DFT results

Calculations on ordered AlAs₀.₈Sb₀.₂ (R3m) with HSEsol yield a calculated smallest direct gap of 1.473 eV.